Calculated properties

formula; space group; case; method; result; observed
BaMgB2O5; C2; -; r2SCAN+rVV10; "crystallographic density Dx 3.78 g/cm³; energy relative to competing phases 42 meV per atom; cohesive energy 6.37 eV atom⁻¹"; -
AgLu2CuSe4; P3m1; -; HSE06; "computed lowest direct bandgap 2.40 eV; crystallographic density Dx 7.15 g/cm³; energy relative to competing phases 4 meV per atom"; -
RbCrI3; C2/c; -; r2SCAN+rVV10; "crystallographic density Dx 4.55 g/cm³; energy relative to competing phases 6 meV per atom; cohesive energy 2.82 eV atom⁻¹"; -
Li3Zn2Si2; P3m1; -; r2SCAN+rVV10; formation energy from the elements -0.13 eV atom⁻¹; -
ScTa₂B₄C; R3̄m, no. 166; -; PBEsol; formation energy from the elements -0.85 eV atom⁻¹; -
AgGe₂SbTe₄; R3m, no. 160; -; r2SCAN+rVV10; volume 27.3 Å³ per atom; -
Mg3Ir4Ge; Im-3m; -; r²SCAN; formation energy from the elements -0.43 eV atom⁻¹; -
LiSc₂O₃; C2/m, no. 12; -; r²SCAN; formation energy from the elements -3.18 eV atom⁻¹; -
Rb₂LiVO₄; Cmc2₁, no. 36; -; r²SCAN; formation energy from the elements -2.44 eV atom⁻¹; -
Mg2GeTe4; Pnma; -; r²SCAN; volume 30.8 Å³ per atom; -
TeO₂; Pna2₁, no. 33; -; r2SCAN+rVV10; computed energy band gap 3.84 eV; TeO2 (α, P41212): optical gap 3.75 eV
LiBTe₂; I4̄2d, no. 122; -; DD-r2SCANH with spin-orbit coupling; computed energy band gap 2.00 eV; -
Li9Al4Sn5; P-3m1; -; r²SCAN; total magnetic moment per atom 0.00 μ_B/atom; -
LuWC₂; R3̄m, no. 166; -; r²SCAN; "crystallographic density Dx 13.43 g/cm³; cohesive energy 7.26 eV atom⁻¹; DOS at EF 0.404 per eV per atom"; -
TlScO₂; Pmmn, no. 59; -; r²SCAN; crystallographic density Dx 7.31 g/cm³; -
tetragonal BaZrS₃; -; -; r2SCAN, of the electrons alone, at long wavelengths; "birefringence δ 0.010; refraction index 2.897"; -
BaS3; P-421m; -; r²SCAN; "crystallographic density Dx 3.85 g/cm³; energy relative to competing phases -27 meV per atom; cohesive energy 3.99 eV atom⁻¹"; density 3.94 g/cm³
Ge₇SiAs₈Se₈; Fdd2, no. 43; -; r2SCAN+rVV10; volume 25.6 Å³ per atom; -
Ca₂CuZn; P6₃/mmc, no. 194; -; phonons alone in PBEsol, at 300 K; electron mean free path λ (300 K) 11.5 nm; -
NaIO2F2; Cmcm; -; r2SCAN+rVV10; "highest zone-centre vibrational wavenumber excluding the longitudinal-optical (LO) shift 864 cm-1; phonon frequency ω of the strongest Raman-active mode with 120 < ω < 400 cm⁻¹ 127 cm-1; absolute Raman efficiency of the dominant line in the 120–400 cm⁻¹ window 81.8 10⁻⁹ per cm and steradian; Raman efficiency summed over all non-longitudinal modes between 120 and 400 cm⁻¹ 153.5 10⁻⁹ per cm and steradian; peak area of the strongest Raman mode in the 120–400 cm⁻¹ region normalized to the area of the entire spectrum 9 %"; -
Cs₃KHBr₅; P4mm, no. 99; -; HSE06; computed energy band gap 5.49 eV; -
PdPb2; Pa-3; -; PBE; total magnetic moment per atom 0.00 μ_B/atom; -
Rh₂Sn; Pnma, no. 62; -; r2SCAN, from the Fermi surface; mean plasma energy ħω_p 2.85 eV; -
cubic perovskite CsPbBr₃; -; -; r2SCAN, of the electrons alone, at long wavelengths; "birefringence δ 0.000; refraction index 2.069"; -
NaAsS₂; C2/c, no. 15; -; r2SCAN+rVV10; εs 63.6; -
LiCdP; Pnma, no. 62; -; r²SCAN; "crystallographic density Dx 4.43 g/cm³; energy relative to competing phases 103 meV per atom; cohesive energy 2.48 eV atom⁻¹"; -
Cs₂LiAlCl₆; Fm3̄m, no. 225; -; LDA; "58.4 nm reflectivity calculated with time-dependent DFT 13.0 %; 30.4 nm reflectivity calculated with time-dependent DFT 0.38 %; attenuation length at a wavelength of 58.4 nm from time-dependent DFT 10.3 nm; attenuation length at a wavelength of 30.4 nm from time-dependent DFT 180.8 nm; attenuation length at λ = 30.4 nm normalized to its value at λ = 58.4 nm 17.6"; -
Sr2SF2; P-3m1; temperature: 300; self-consistent phonons (a learned potential corrected by r2SCAN, on DFT's structure as the potential relaxed it when warm); "lowest static phonon frequency in the supercell at 300 K (SCPH, r2SCAN-corrected potential) 36 cm-1; static frequency of the softest cell-doubling mode at 300 K (SCPH, r2SCAN-corrected potential) 62 cm-1; static ω(Γ) of the lowest optical branch at T = 300 K (SCPH, ML potential corrected to r2SCAN) 100 cm-1; degree of anharmonicity at 300 K (SCPH, machine-learned potential corrected to r2SCAN) 0.27; SCPH volume V at T = 300 K with an interatomic potential corrected to the r2SCAN level 21.03 Å³ per atom; F_vib(300 K, SCPH, r2SCAN-corrected MLIP) -10.8 meV per atom"; -
Na₂Sr₂Hg; P4/mmm, no. 123; wavelength: 633, thickness: 10; PBEsol, from the optical spectrum; ωp,intra 3.68 eV; -
HgCl; I4/mmm; -; r2SCAN+rVV10; "crystallographic density Dx 7.32 g/cm³; energy relative to competing phases -86 meV per atom; cohesive energy 1.77 eV atom⁻¹"; density 7.15 g/cm³ (calomel, tetragonal), cohesive energy 631.21 kJ/mol for Hg2Cl2 (enthalpy of atomisation at 298 K)
ScReC₂; P6₃/mmc, no. 194; -; a learned potential, quasi-harmonic to first order, on a structure that the potential relaxed and DFT didn't; MLIP-predicted c-axis CTE at 300 K 4.7 ppm/K; -
Y₂Os₃Be; R3̄m, no. 166; -; PBEsol; formation energy from the elements -0.23 eV atom⁻¹; -